Simulation summary

crystal	space group	theory	compression modulus [GPa]
orthorhombic As2BaBeSr	Cmc2_1	PET-OMat-S (machine-learned potential)	37